Computed values

A surface Si atom (bonded to 3 Si, and to As of the adsorbate; 0.2 Å below the adsorbate-free surface's top heavy atom) beside reacted AsH3 (split into AsH2 (on Si) and H (on Si)) on bare Si(100) in the p(2×2) buckled-dimer reconstruction (0.85 nm⁻² coverage) was studied in r2SCAN on r2SCAN+rVV10 geometries (remark: other products may be lower), where its ground-state q_Bader(Si) equals 0.28 e and its Bader charge on Si in the core-hole state, including the charge of the hole equals -1.07 e.
Within r2SCAN on r2SCAN+rVV10 geometries, a surface Si atom (bonded to 3 O and N; 1.5 Å below the surface's top heavy atom; one of 4 alike) of (101)-oriented α-cristobalite SiO2 with 4.9 × 10¹⁴ surface NH2 groups/cm² (remark: one of several forms of this termination; the surface is metastable, as it has a lower form) is found to have a ground-state q_Bader(Si) of 3.20 e and a Bader charge on Si in the core-hole state, including the charge of the hole of 3.41 e.
The complex formed by antisite C on the Si sublattice and interstitial O (C_Si–O_i) in 4H-SiC [P63mc] (4H polytype, charge 0, on the Si site with 4 C at 1.88 to 1.89 Å and the C site with 4 Si at 1.88 to 1.90 Å, atom: Si with 1 O at 1.61 Å and 3 C at 1.84 to 1.85 Å, 1.6 Å from the defect) was studied in DFT-r2SCAN, where its Si Bader charge q (ground state) equals 2.85 e and its Δq_Bader(Si) relative to the pristine bulk equals 0.12 e.
Within r2SCAN on r2SCAN+rVV10 geometries, a surface Si atom (bonded to 4 N, and to F of the adsorbate; 1.7 Å below the adsorbate-free surface's top heavy atom) beside intact adsorbed WF6 on a-Si3N4 surface at coverages of 4.3 nm⁻² for NH2 and 4.3 nm⁻² for NH (0.86 nm⁻² coverage) (remark: one small patch, and a learned potential made the glass; the surface is metastable, as it has a lower form; partly dissociated, with a bond stretched by over 18%) is found to have a ground-state q_Bader(Si) of 3.09 e and a Bader charge on Si in the core-hole state, including the charge of the hole of 2.97 e.
Within r2SCAN on r2SCAN+rVV10 geometries, a surface Si atom (bonded to 4 Ni and Si, and to Cl and Mo of the adsorbate; 0.1 Å above the adsorbate-free surface's top heavy atom) beside intact adsorbed MoO2Cl2 on clean (010)-oriented NiSi surface (Pnma convention, b shorter than a and c) (0.89 nm⁻² coverage) (remark: the thin slab distorts; the surface is metastable, as it has a lower form) is found to have a ground-state q_Bader(Si) of 0.69 e and a Bader charge on Si in the core-hole state, including the charge of the hole of -0.02 e.